Simulation summary

According to r2SCAN, Pd$_{3}$Ti$_{3}$Si$_{2}$Ge in No. 174 has an enthalpy of formation of -0.81 eV atom⁻¹. According to AM05, Ba2SrZr2PbO9 in P-3m1 (remark: doubtful: it includes the strain energy of another functional's geometry) has an enthalpy of formation of -2.81 eV atom⁻¹. At the AM05 level, HfPdFeGa in I-4m2 (remark: doubtful: it includes the strain energy of another functional's geometry) shows an enthalpy of formation of -0.47 eV atom⁻¹. At the rVV10 level, C$_{4}$H$_{5}$NO$_{4}$S in No. 2 shows an enthalpy of formation of -0.53 eV atom⁻¹.